DFT results

InFe3 (Pm-3m)
functional: DFT (PBEsol)
elastic Debye temperature: 387.0 K

KCsTe (P42/mmc)
functional: SG4
elastic Debye temperature: 103.8 K

TaNbRh2Pt2Zn2 (C222)
functional: DFT (PBEsol)
elastic Debye temperature: 329.0 K

Fe3Ru3TiHf2Si3 (Imm2)
functional: DFT (PBEsol)
elastic Debye temperature: 481.8 K

ordered In0.5Ga0.5PO4 (C2)
functional: DFT (PBEsol)
elastic Debye temperature: 283.4 K

AlCrCl6 (R-3)
functional: HSE12s
elastic Debye temperature: 412.9 K

WN (Pnma)
functional: PET-OMAD-S (machine-learned potential)
elastic Debye temperature: 517.1 K

HgGeCl6 (R-3)
functional: optB88-vdW
elastic Debye temperature: 174.5 K

Zn2AuRu (P4/mmm)
functional: DFT (PBEsol)
elastic Debye temperature: 333.9 K

SnCa3Se4 (Pm-3m)
functional: PET-OMAD-S (machine-learned potential)
elastic Debye temperature: 285.3 K

Al2In4NP5 (Pm)
functional: MACE-MPA-0 (machine-learned potential)
elastic Debye temperature: 336.0 K

Mo4W3Ta (Pmmm)
functional: HSE12s
elastic Debye temperature: 425.5 K

ordered Mg0.5Zn0.5S0.625Se0.375 (P3m1)
functional: DFT (PBEsol)
elastic Debye temperature: 291.1 K

Na2HOBr (P21/m)
functional: SevenNet-l3i5 (machine-learned potential)
elastic Debye temperature: 237.7 K

ZnTeO4 (P2/c)
functional: DFT (PBEsol)
elastic Debye temperature: 461.6 K

SnAuNi2 (Cmcm)
functional: DFT (PBEsol)
elastic Debye temperature: 235.0 K

Li2PbSSe2 (Cmc21)
functional: PBE0-1/3
elastic Debye temperature: 189.9 K

Al3Ga4N5P2 (Cm)
functional: PET-MAD-S 1.6 (machine-learned potential)
elastic Debye temperature: 601.2 K

InBAl3Sb5 (Imm2)
functional: DFT (PBEsol)
elastic Debye temperature: 262.5 K

CuNa5O4 (C2/m)
functional: DFT (PBEsol)
elastic Debye temperature: 380.5 K

Rb3SbTe3 (R3m)
functional: DFT (PBEsol)
elastic Debye temperature: 120.4 K

NiSrCl6 (R-3m)
functional: hybrid DFT (HSE06)
remark: doubtful: it relaxed to a cell whose proportions differ from the given one's by over 8%
elastic Debye temperature: 132.8 K

Pt3Cd (P-6m2)
functional: DFT (PBEsol)
elastic Debye temperature: 244.5 K

WTa3 (P4/mmm)
functional: DFT (r2SCAN)
elastic Debye temperature: 272.0 K